First-principles data

| Crystal | Symmetry | System | Functional | E_vac − EF [eV] |
|---|---|---|---|---|
| ZrHf2N | Pnna, no. 52 | (110) slab, 9.4 Å thick | r²SCAN | 3.28 |
| NiPtTa4 | - | (101) surface slab, around 8 angstroms thick, outermost nickel swapped out for palladium | GGA-PBEsol | 4.58 |